InS (Pnnm), Rh substituting for S, 1 in 16 by r²SCAN+rVV10+SOC => substitution energy 2.92 eV
ZrTi6Sn4 (#12), Sb on the Sn site (Sb_Sn) (12-fold site), 1 in 12 by HSE06 => substitution energy -0.52 eV
1T'-TaTe2 (C2/m), P substituting for Te (site 2 of 3), 1 in 18 by r²SCAN+D3(BJ) (remark: doubtful: the cells may differ in a second way, such as a distortion that only some of them made, so their differences needn't come from the stated change) => substitution energy 0.38 eV
K2S2O5 (#11), N on the O site (N_O) (site 1 of 3), 1 in 20 by r2SCAN => substitution energy 4.33 eV
Ge13SiC2 (#1), Sb on the Ge site (Sb_Ge) (site 2 of 13), 1 in 26 by LDA (remark: doubtful: it includes the strain energy of another functional's geometry) => substitution energy 0.44 eV
Cr6GaGe (#200), Sn on the Ga site (Sn_Ga), 1 in 4 by r²SCAN+SOC (remark: doubtful: it includes the strain energy of another functional's geometry) => substitution energy 1.52 eV
CaAl2O4 (#11), Zr on the Al site (Zr_Al) (site 2 of 2), 1 in 8 by PBEsol => substitution energy 2.91 eV
V5S8 (C2/m), Co substituting for V (site 1 of 3), 1 in 10 by optPBE-vdW (remark: doubtful: it includes the strain energy of another functional's geometry) => substitution energy 1.49 eV